Relaxed structures from a DFT study of V on Si's site at the perfect screw dislocation in SiC (F-43m)

They can include metastable forms and reference structures, such as a clean host or a free molecule. Learned potentials proposed many of the starting structures, and made any amorphous part.

The defect in the dipole's cell (C288Si287V, net moment 1 μB), relaxed in r2SCAN:
576
Lattice="16.3671 -15.1168 1.5399 15.8743 15.1168 -1.5401 0 0 12.3218" pbc="T T T"
Si 23.152 7.869 -0.738
C 10.641 7.189 -0.565
C 21.357 7.275 -0.582
Si 10.642 5.305 -0.515
Si 12.422 7.831 -0.462
Si 19.55 10.425 -0.458
C 14.234 4.707 -0.377
C 19.577 4.758 -0.428
Si 16.009 5.357 -0.371
C 15.999 7.244 -0.407
Si 17.778 7.891 -0.435
C 12.419 9.716 -0.436
C 17.77 9.779 -0.397
Si 14.193 10.365 -0.367
Si 14.261 2.821 -0.267
C 14.174 12.251 -0.26
Si 15.937 12.91 -0.227
Si 31.344 0.306 0.01
Si 23.078 0.413 -0.009
C 15.883 14.795 -0.036
C 10.923 -0.393 0.051
Si 4.424 0.369 0.065
C 19.765 -2.816 0.315
Si 10.876 -2.282 0.298
C 4.376 2.249 0.295
Si 27.694 2.804 0.299
Si 21.537 -2.164 0.374
C 25.89 2.172 0.422
C 9.127 -2.992 0.525
Si 6.148 2.869 0.503
Si 9.094 -4.82 0.603
C 6.144 4.755 0.583
C 23.4 -5.343 0.669
Si 24.052 5.354 0.715
C 7.283 -5.363 0.844
Si 7.938 5.34 0.817
C 7.943 7.23 0.773
C 24.058 7.242 0.754
Si 25.185 -4.739 0.908
C 22.249 4.787 0.943
Si 9.736 7.83 0.929
C 25.163 -2.811 0.983
Si 22.214 2.923 1.034
Si 20.461 7.907 0.995
C 20.459 9.799 1.037
Si 5.423 -2.137 1.143
C 8.271 -0.462 1.122
C 9.805 2.144 1.077
C 11.552 4.684 1.07
Si 13.331 5.326 1.137
Si 18.682 5.382 1.121
C 13.322 7.213 1.096
C 18.678 7.27 1.09
Si 15.1 7.86 1.133
Si 11.515 10.349 1.084
C 3.65 -2.799 1.2
Si 26.949 -2.238 1.194
C 20.462 2.248 1.24
Si 11.576 2.795 1.181
C 16.907 4.736 1.18
C 15.09 9.747 1.166
Si 16.865 10.397 1.168
C 15.161 2.193 1.311
Si 16.926 2.848 1.29
C 16.838 12.283 1.278
C 26.838 -0.344 1.422
C 18.743 -0.297 1.543
Si 1.755 0.339 1.544
Si 9.948 0.266 1.464
Si 15.223 0.306 1.515
Si 28.653 0.29 1.526
Si 20.476 0.356 1.464
C 13.472 -0.351 1.56
C 5.319 -0.256 1.574
C 15.414 -12.923 1.74
Si 13.517 -2.237 1.75
Si 17.18 -12.267 1.766
C 17.08 -2.836 1.771
Si 18.845 -2.179 1.788
C 28.599 2.169 1.79
Si 3.477 2.876 1.838
C 17.157 -10.38 1.876
Si 13.582 -9.789 1.914
Si 18.932 -9.734 1.939
Si 15.348 -7.256 1.919
C 15.336 -5.37 1.884
Si 17.11 -4.721 1.883
C 11.754 -2.889 1.854
C 11.801 -10.43 1.983
C 13.57 -7.903 1.954
C 18.926 -7.846 1.967
C 20.705 -5.318 2.019
Si 11.764 -4.773 1.959
Si 8.181 -2.25 2.011
Si 9.982 -7.286 2.124
Si 20.709 -7.208 2.065
C 9.985 -5.407 2.123
Si 22.496 -4.695 2.148
C 22.503 -2.794 2.055
Si 6.999 0.445 2.105
C 7.055 2.309 2.096
Si 24.949 2.829 2.099
C 24.972 4.71 2.18
Si 23.152 7.885 2.343
Si 6.376 -4.695 2.447
C 8.859 4.698 2.431
C 26.104 -5.405 2.465
C 6.385 -2.793 2.539
Si 23.108 0.448 2.499
C 23.156 2.312 2.517
Si 8.86 2.805 2.496
Si 21.356 5.398 2.519
C 10.636 7.207 2.515
C 21.359 7.281 2.504
Si 24.298 -2.246 2.577
Si 10.645 5.317 2.565
Si 12.419 7.839 2.616
Si 17.777 7.889 2.646
C 12.411 9.726 2.639
Si 19.549 10.42 2.622
C 27.871 -2.877 2.721
C 14.231 4.703 2.704
C 19.577 4.762 2.656
Si 16.007 5.354 2.71
C 15.998 7.241 2.674
C 17.769 9.776 2.683
Si 14.188 10.371 2.712
Si 2.73 -2.176 2.804
Si 29.639 -2.232 2.831
C 12.48 2.16 2.786
Si 14.254 2.814 2.815
Si 19.581 2.876 2.77
C 14.165 12.258 2.817
C 17.82 2.225 2.854
Si 15.932 12.912 2.853
C 21.432 -0.258 3.027
C 29.593 -0.346 3.015
Si 12.533 0.278 3.049
C 15.87 14.798 3.045
C 10.731 -0.376 3.136
C 2.633 -0.293 3.051
C 16.123 -0.322 3.084
Si 17.868 0.338 3.05
Si 26.06 0.279 3.11
Si 31.348 0.309 3.069
Si 4.368 0.36 3.138
C 18.079 -12.891 3.284
Si 14.504 -12.298 3.311
C 14.418 -2.866 3.306
Si 16.18 -2.208 3.276
C 14.481 -10.411 3.429
Si 16.257 -9.761 3.425
Si 14.438 -4.751 3.416
C 19.768 -2.8 3.394
Si 10.834 -2.252 3.378
C 4.375 2.25 3.376
Si 27.693 2.8 3.399
C 19.829 -10.357 3.487
C 16.247 -7.873 3.46
Si 12.67 -7.284 3.512
Si 18.026 -7.226 3.49
C 12.665 -5.4 3.484
C 18.015 -5.338 3.45
Si 19.796 -4.692 3.513
Si 21.54 -2.138 3.451
C 24.389 -0.459 3.468
C 25.918 2.153 3.499
Si 10.891 -9.803 3.57
Si 21.608 -9.726 3.628
C 10.889 -7.923 3.617
C 21.608 -7.845 3.638
C 9.045 -2.819 3.601
Si 6.138 2.924 3.593
Si 9.064 -4.743 3.681
C 6.139 4.784 3.671
Si 23.399 -7.247 3.798
C 23.404 -5.363 3.75
Si 24.054 5.348 3.787
C 24.06 7.235 3.825
C 7.277 -5.34 3.929
Si 7.941 5.346 3.899
C 7.943 7.232 3.856
Si 25.214 -4.817 3.986
C 22.26 4.76 4.023
Si 9.737 7.83 4.027
C 25.247 -2.989 4.06
Si 22.259 2.874 4.108
C 11.546 4.675 4.15
Si 20.457 7.907 4.077
C 20.452 9.792 4.121
Si 5.424 -2.158 4.222
C 9.786 2.117 4.179
Si 13.327 5.323 4.217
Si 18.681 5.383 4.202
C 13.319 7.212 4.174
C 18.675 7.269 4.172
Si 15.099 7.861 4.212
C 15.089 9.749 4.243
Si 11.517 10.339 4.177
Si 16.866 10.399 4.247
C 3.65 -2.81 4.278
Si 26.997 -2.277 4.28
C 20.489 2.25 4.31
Si 11.565 2.781 4.269
C 16.906 4.736 4.261
C 15.161 2.193 4.391
Si 16.926 2.849 4.371
C 16.84 12.287 4.356
C 27.045 -0.389 4.516
Si 20.539 0.369 4.535
C 13.47 -0.355 4.609
C 5.261 -0.291 4.631
C 18.778 -0.287 4.619
Si 1.753 0.339 4.633
Si 15.219 0.305 4.579
Si 28.741 0.28 4.61
Si 6.981 0.417 4.621
Si 9.901 0.241 4.722
C 15.413 -12.922 4.814
Si 17.18 -12.267 4.843
Si 13.513 -2.24 4.818
C 11.75 -2.895 4.911
C 17.085 -2.831 4.854
Si 18.852 -2.17 4.87
C 28.624 2.163 4.869
Si 3.478 2.876 4.92
C 17.157 -10.381 4.955
Si 13.579 -9.789 4.996
Si 18.932 -9.735 5.019
C 13.569 -7.902 5.037
C 18.925 -7.849 5.047
Si 15.347 -7.255 5.001
C 15.337 -5.369 4.966
Si 11.762 -4.778 5.027
Si 17.112 -4.718 4.965
C 11.799 -10.431 5.064
Si 20.707 -7.215 5.144
C 20.7 -5.328 5.096
C 22.487 -2.822 5.112
C 24.386 -0.47 5.144
Si 9.981 -7.288 5.186
C 9.981 -5.409 5.173
Si 22.487 -4.71 5.22
C 7.044 2.24 5.154
Si 24.959 2.801 5.167
Si 8.174 -2.301 5.269
C 24.969 4.695 5.251
Si 23.152 7.871 5.422
Si 6.366 -4.708 5.538
Si 24.295 -2.301 5.481
C 8.849 4.69 5.51
C 26.103 -5.408 5.578
C 6.366 -2.82 5.644
C 8.264 -0.471 5.609
C 23.164 2.246 5.614
Si 8.839 2.797 5.574
Si 10.642 5.305 5.646
Si 21.359 5.397 5.589
C 10.64 7.189 5.595
C 21.359 7.276 5.58
C 19.58 4.76 5.735
Si 12.422 7.83 5.698
Si 17.778 7.892 5.727
C 12.419 9.715 5.723
Si 19.55 10.426 5.704
C 27.874 -2.898 5.825
Si 19.596 2.875 5.844
C 14.234 4.709 5.784
Si 16.009 5.358 5.791
C 15.999 7.245 5.754
C 17.769 9.78 5.764
Si 14.192 10.365 5.793
Si 2.734 -2.17 5.884
Si 29.638 -2.24 5.924
C 12.498 2.164 5.867
C 17.828 2.226 5.932
Si 14.261 2.822 5.895
C 14.174 12.251 5.899
Si 15.937 12.91 5.933
Si 26.03 0.237 6.009
C 29.6 -0.355 6.126
C 2.662 -0.286 6.136
C 21.381 -0.291 6.127
Si 12.616 0.278 6.127
Si 17.869 0.339 6.12
Si 23.101 0.421 6.135
C 15.883 14.796 6.124
C 10.922 -0.393 6.212
C 16.112 -0.32 6.161
Si 31.349 0.306 6.166
Si 4.424 0.369 6.226
C 18.079 -12.891 6.364
Si 14.514 -12.296 6.391
C 14.409 -2.861 6.386
Si 16.175 -2.206 6.355
C 14.484 -10.41 6.508
Si 16.259 -9.76 6.505
C 16.247 -7.874 6.54
C 18.016 -5.341 6.531
Si 14.434 -4.749 6.496
C 19.77 -2.81 6.475
Si 10.876 -2.282 6.459
Si 21.544 -2.158 6.532
C 25.918 2.11 6.538
C 4.376 2.249 6.456
Si 27.698 2.778 6.466
C 19.83 -10.356 6.568
Si 10.887 -9.805 6.649
Si 12.666 -7.282 6.594
Si 18.025 -7.227 6.57
C 12.657 -5.395 6.565
Si 19.795 -4.697 6.593
Si 21.608 -9.719 6.719
C 10.881 -7.913 6.698
C 21.608 -7.837 6.723
C 9.127 -2.991 6.686
Si 6.148 2.869 6.664
C 6.144 4.755 6.744
C 23.4 -5.346 6.83
Si 9.094 -4.819 6.765
Si 23.402 -7.238 6.88
Si 24.066 5.343 6.868
C 7.942 7.229 6.934
C 24.066 7.23 6.907
C 7.283 -5.362 7.007
Si 7.938 5.34 6.978
Si 25.186 -4.745 7.07
C 25.168 -2.823 7.146
C 22.262 4.785 7.099
Si 9.736 7.828 7.091
C 9.804 2.144 7.238
Si 22.268 2.926 7.185
C 11.551 4.684 7.231
Si 20.462 7.907 7.156
C 20.459 9.798 7.199
Si 11.518 10.34 7.249
Si 5.422 -2.137 7.306
C 8.271 -0.462 7.283
Si 11.575 2.795 7.343
C 16.908 4.737 7.341
Si 13.33 5.327 7.298
Si 18.684 5.383 7.281
C 13.321 7.214 7.257
C 18.678 7.271 7.251
Si 15.099 7.861 7.294
C 15.089 9.748 7.327
Si 16.864 10.397 7.33
C 3.649 -2.799 7.361
Si 26.962 -2.264 7.356
C 20.501 2.25 7.391
C 16.837 12.284 7.44
C 15.163 2.194 7.472
Si 16.929 2.85 7.45
C 26.872 -0.398 7.58
Si 9.947 0.266 7.625
Si 20.489 0.359 7.623
C 13.472 -0.351 7.721
C 5.318 -0.256 7.735
C 18.753 -0.292 7.703
Si 1.755 0.339 7.704
Si 15.224 0.307 7.676
Si 28.669 0.275 7.683
C 15.422 -12.923 7.893
Si 17.184 -12.266 7.923
C 17.083 -2.834 7.932
Si 13.518 -2.237 7.911
Si 18.849 -2.176 7.949
C 28.635 2.158 7.937
C 17.158 -10.379 8.036
C 15.336 -5.371 8.044
Si 17.111 -4.72 8.044
C 11.754 -2.89 8.015
Si 3.477 2.876 7.998
C 11.795 -10.445 8.139
Si 13.577 -9.796 8.074
Si 18.932 -9.733 8.1
C 13.567 -7.907 8.115
C 18.927 -7.846 8.128
Si 15.346 -7.258 8.08
Si 11.764 -4.774 8.12
Si 20.709 -7.207 8.226
C 20.706 -5.317 8.179
C 22.507 -2.794 8.214
Si 8.18 -2.25 8.172
Si 25.014 2.787 8.232
Si 9.985 -7.289 8.286
C 9.985 -5.409 8.284
Si 22.497 -4.696 8.308
Si 6.998 0.445 8.267
C 7.054 2.309 8.257
C 24.988 4.683 8.331
Si 23.157 7.873 8.502
C 26.105 -5.409 8.628
Si 6.377 -4.697 8.61
Si 23.122 0.446 8.649
C 8.858 4.697 8.592
C 6.385 -2.795 8.702
Si 24.304 -2.253 8.735
C 23.198 2.308 8.693
Si 8.859 2.805 8.657
Si 10.644 5.316 8.726
Si 21.363 5.393 8.678
C 10.636 7.206 8.677
C 21.362 7.276 8.663
C 19.582 4.76 8.815
C 15.998 7.241 8.834
Si 12.42 7.836 8.779
Si 17.777 7.889 8.807
C 12.412 9.723 8.806
C 17.768 9.776 8.844
Si 19.548 10.419 8.783
C 27.877 -2.895 8.888
C 12.48 2.16 8.946
Si 19.594 2.875 8.923
C 14.23 4.703 8.864
Si 16.007 5.354 8.871
Si 14.188 10.369 8.875
Si 2.728 -2.176 8.966
Si 29.641 -2.238 8.995
C 17.828 2.226 9.01
Si 14.254 2.815 8.975
C 14.164 12.256 8.983
Si 15.931 12.911 9.017
C 29.599 -0.353 9.18
C 2.631 -0.292 9.213
C 16.126 -0.321 9.244
C 21.443 -0.256 9.187
Si 26.101 0.233 9.232
Si 12.533 0.278 9.21
Si 17.872 0.339 9.21
Si 31.35 0.307 9.231
C 15.869 14.797 9.21
C 10.73 -0.377 9.297
Si 4.366 0.36 9.299
C 18.08 -12.891 9.444
Si 16.181 -2.207 9.437
Si 14.52 -12.301 9.464
C 14.419 -2.866 9.467
Si 10.834 -2.253 9.539
C 26.022 2.069 9.549
C 4.373 2.251 9.537
Si 27.729 2.78 9.535
C 14.483 -10.413 9.588
C 19.829 -10.357 9.648
Si 16.258 -9.761 9.585
C 16.247 -7.873 9.62
C 12.666 -5.402 9.645
C 18.016 -5.337 9.611
Si 14.439 -4.752 9.577
C 19.771 -2.799 9.555
Si 21.543 -2.136 9.611
C 24.404 -0.464 9.61
Si 10.899 -9.813 9.73
Si 12.671 -7.287 9.674
Si 18.026 -7.226 9.651
Si 19.797 -4.691 9.674
Si 21.608 -9.726 9.789
C 10.892 -7.929 9.779
C 21.607 -7.845 9.799
Si 9.065 -4.745 9.842
C 9.045 -2.821 9.762
Si 6.137 2.924 9.755
C 6.139 4.784 9.832
C 23.404 -5.363 9.911
Si 23.399 -7.247 9.959
Si 24.065 5.323 9.953
C 7.943 7.233 10.018
C 24.066 7.221 9.985
C 7.28 -5.349 10.088
Si 25.214 -4.819 10.148
Si 7.941 5.346 10.061
C 25.247 -2.991 10.224
C 22.263 4.756 10.188
Si 9.736 7.83 10.189
Si 20.458 7.905 10.236
C 9.785 2.117 10.34
Si 22.26 2.874 10.287
C 11.546 4.674 10.311
C 13.32 7.211 10.336
C 18.676 7.267 10.331
C 20.452 9.79 10.28
Si 11.516 10.339 10.343
C 3.649 -2.81 10.439
Si 27.001 -2.291 10.444
Si 5.423 -2.159 10.383
Si 11.565 2.78 10.43
C 16.906 4.736 10.42
Si 13.328 5.322 10.378
Si 18.682 5.381 10.361
Si 15.099 7.86 10.373
C 15.09 9.747 10.405
Si 16.866 10.398 10.409
C 15.161 2.193 10.549
C 20.485 2.245 10.465
Si 16.927 2.849 10.527
C 16.841 12.286 10.518
C 27.051 -0.41 10.677
Si 15.22 0.305 10.738
Si 20.542 0.365 10.696
C 13.47 -0.355 10.769
C 5.26 -0.291 10.792
C 18.779 -0.288 10.779
Si 1.751 0.339 10.796
Si 28.742 0.273 10.773
Si 6.981 0.417 10.783
Si 9.901 0.24 10.883
C 15.417 -12.923 10.975
Si 17.181 -12.268 11.005
C 17.085 -2.831 11.015
Si 13.514 -2.24 10.979
Si 18.852 -2.172 11.031
C 28.628 2.159 11.034
C 17.157 -10.381 11.116
C 15.337 -5.369 11.127
Si 17.112 -4.719 11.126
C 11.75 -2.896 11.072
Si 3.476 2.876 11.082
C 11.804 -10.442 11.224
Si 13.58 -9.792 11.156
Si 18.932 -9.735 11.18
C 13.571 -7.904 11.198
C 18.925 -7.849 11.208
Si 15.348 -7.256 11.162
Si 11.762 -4.779 11.188
V 24.925 2.737 11.227
Si 9.985 -7.292 11.347
Si 20.707 -7.214 11.304
C 9.982 -5.411 11.333
C 20.7 -5.328 11.257
C 22.487 -2.819 11.274
C 24.372 -0.454 11.287
C 7.043 2.24 11.315
Si 22.488 -4.709 11.381
Si 8.174 -2.302 11.429
C 24.982 4.726 11.457
Si 24.293 -2.295 11.638
C 26.102 -5.407 11.74
Si 6.366 -4.711 11.697
Si 8.839 2.797 11.735
C 8.85 4.69 11.671
C 6.367 -2.822 11.803
C 8.264 -0.472 11.769
C 23.059 2.222 11.836
Si 21.356 5.396 11.753
C 27.871 -2.896 11.995
Si 2.734 -2.17 12.045
C 12.498 2.163 12.027
Si 19.586 2.872 12.004
Si 29.636 -2.24 12.089
Si 26.014 0.245 12.129
C 17.821 2.223 12.089
C 29.593 -0.354 12.296
C 2.662 -0.286 12.297
C 16.11 -0.321 12.32
C 21.366 -0.306 12.295
Si 12.617 0.278 12.287
Si 17.866 0.337 12.279
C 18.077 -12.891 12.528
C 14.409 -2.861 12.546
Si 16.175 -2.206 12.515
Si 14.516 -12.297 12.554
C 14.485 -10.411 12.67
C 19.829 -10.356 12.73
Si 16.259 -9.761 12.666
C 16.248 -7.875 12.701
Si 18.025 -7.229 12.731
C 12.659 -5.393 12.726
C 18.014 -5.343 12.692
Si 14.435 -4.748 12.657
Si 10.895 -9.802 12.813
Si 12.669 -7.279 12.754
Si 19.793 -4.701 12.754
Si 21.608 -9.718 12.88
C 10.888 -7.908 12.859
C 21.609 -7.836 12.884
Si 23.402 -7.237 13.042
